trigonal InGa3Al4Se8 (P3m1, trigonal) / r2SCAN+D3(BJ) / cell volume per atom 25.2 Å^3/atom
monoclinic ZrNb4 (C2/m, monoclinic) / HSE / density of states within about 0.2 eV of the Fermi energy 1.202 states/eV per atom
tetragonal LaAu4Pb3 (P4/mmm, tetragonal) / DFT-LDA / calculated electronic band gap 0.00 eV
Ac2SH4 (R-3m) / HSE / calculated minimum vertical band gap 3.535 eV / Hill shear modulus 42.34 GPa / E_VRH 105.3 GPa / c11 147.6 GPa / c12 42.08 GPa / c13 30.04 GPa
triclinic PSnF7 (P-1, triclinic) / B3LYP / calculated electronic band gap 6.72 eV
Ca3HfSnO7 (I4mm) / AK13 / calculated electronic band gap 4.24 eV
triclinic InGa3Al2As2Sb4 (P1, triclinic), [010] axis strained by +2%, remaining dimensions unchanged / HSE / calculated minimum vertical band gap 0.836 eV / energy difference ΔE with respect to the unstrained lattice 4.079 meV/atom / σ (uniaxial, tension positive) 2.283 GPa
orthorhombic BaMg6Cu2Au2 (Amm2, orthorhombic) / PET-OMAD-S (machine-learned potential) / bulk modulus 53 GPa
Na2ScH5 (P4/mmm) / N12 / directional harmonic mean hole mass ⟨1/mh*⟩⁻¹ 0.866 m_0
trigonal TaTi3Bi2P2 (P3m1, trigonal) / r2SCAN+rVV10 / enthalpy of formation -0.71 eV atom⁻¹
monoclinic SrMg3SnN4 (Cm, monoclinic) / WC / enthalpy of formation -0.87 eV atom⁻¹
tetragonal Ca3W2N6 (I4/mmm, tetragonal), -1% equibiaxial strain in (001) / GGA-PBEsol / cell volume per atom 13.2 Å^3/atom